Simulation summary

## La2 Na1 Te4 Tl1 (P2/m, monoclinic)
DFT (r2SCAN) results
cell parameter a: 8.092 Å
unit-cell edge length b: 4.665 Å
c-axis length: 8.286 Å

## Mg2 Si1 Te4 (I-42m, tetragonal), arsenic on the tellurium site, 1 out of 20
hybrid DFT (HSE06) results
cell parameter a: 6.620 Å
c-axis length: 11.03 Å
mean distance between the dopant and its 3 nearest neighbours: 2.535 Å
relative change in volume per atom: -0.493 %